First-principles data

monoclinic Cd3Al3Sb3S2O (No. 8) | vdW-DF3-opt1 (remark: doubtful: it includes the strain energy of another functional's geometry) | energy relative to the composition-weighted average of CdAlSbS and CdAlSbO in their R3m forms: 4.708 meV/atom